DFT results

Crystal & Symmetry & System & Functional & Result \\
\hline
WCo$_{3}$N$_{5}$ & P3m1 & - & DFT (r2SCAN) & volume 10.1 Å³/atom \\
Mn$_{2}$Sr$_{2}$BaSi$_{4}$O$_{14}$ & C2 & - & PBEsol+DMFT at 600 K & magnetic ions' share of the states at the poorer edge of the gap by DMFT, taken as 0 if there is no gap or a wide band sets it 65 % \\
Mo$_{2}$Al$_{2}$O$_{7}$ & P$\bar{1}$ & - & DFT (r2SCAN) & largest atomic moment 0.37 μB; magnetisation 0.00 T; lead of parallel spins over the best other order -14 meV per magnetic atom \\
Fe4GeO8 & P63mc & - & DFT (r2SCAN) & formation energy -1.63 eV/atom \\
Pt$_{3}$BiO$_{4}$ (310) surface & Pm$\bar{3}$n & - & DFT-PBEsol & surface energy 0.36 J/m2 \\
Y$_{3}$BO$_{3}$N$_{2}$ (11$\bar{2}$0) surface & P$\bar{6}$m2 & - & DFT (r2SCAN) & ionization potential 3.65 eV \\
AlAuMn$_{2}$ & F$\bar{4}$3m & - & DFT (r2SCAN) & volume 15.2 Å³/atom \\
epsilon-CoSi (201) surface & - & spin-unpolarized & DFT-PBEsol & surface energy 2.47 J/m2 \\